[PBE] Tm5Cr2Si2 (Cmce): volume = 23.1 Å³ per atom